Simulation summary

compound & case & functional & remark & result \\
\hline
α-cristobalite SiO₂(101) slab bearing 4.9 single silanols (≡Si-OH) per square nanometer of surface & band of the O-H stretch of weakly hydrogen-bonded OH bonded to Si (the lower in wavenumber of 2 such; one mode per cell) at the reacting site before the step O-H* + Hf(MeCp)2Me(OMe) → O-Hf(MeCp)2Me* + MeOH, 1.6 nm² cell & DFT (PBEsol) & not checked against measurements; rough, from few k-points & sum of the two in-plane components of the infrared intensity per cell 520 km/mol \\
otherwise H-saturated Si(110) surface & band of the bend of SiH bonded to three Si (4 modes per cell) beside the reacting site before the step Ge2H6(g) → GeH3* + GeH3* (at two bonded surface atoms (bare Si and bare Ge)), 1.3 nm² cell & DFT (PBEsol) & not checked against measurements & IR intensity per cell with the field normal to the surface 1.6 km/mol \\
β-Si₃N₄(0001) with NH₂ and NH coverages of 6.0 and 6.0 nm⁻² & band of the rock of NH2 bonded to Hf and Si (mixed with the twist of NH2 bonded to Hf and Si; one mode per cell) at the reacting site after the step N-H* + HfCl4 → N-HfCl3* + HCl, 1.5 nm² cell & DFT (PBEsol) & not checked against measurements; the product may have lower forms & IR intensity per cell with the field normal to the surface 0.3 km/mol \\
amorphous HfO2 with 6.7 OH per nm² & band of the bend of OH bonded to two Hf (the highest in wavenumber of 5 such; one mode per cell) at the reacting site before the step O-HfCl3* + H2O → O-HfCl2(OH)* + HCl (earlier: HfCl4 binds at O-H and loses Cl as HCl), 1.2 nm² cell & DFT (PBEsol) & not checked against measurements; one small patch, and a learned potential made the glass & IR intensity per cell with the field normal to the surface 4.8 km/mol \\
bare Ru(0001) & band of the symmetric stretch of H bonded to B and Ru (the lower in wavenumber of 2 such; one mode per cell) at the reacting site after the step BH3 → BH2* + H*, 1.0 nm² cell & DFT (PBEsol) & not checked against measurements; the product may have lower forms & IR intensity per cell with the field normal to the surface 0.0 km/mol \\